First-principles data

At the HSE06+SOC level, the junction between ZnSe and Hg0.125Zn0.25Mg0.625S on a (001) GaAs substrate shows an electron barrier from the first layer into the second of -0.0868 eV, a hole barrier from the first layer into the second of 0.972 eV, a theoretical first layer's gap of 2.32 eV and a theoretical second layer's gap of 3.20 eV.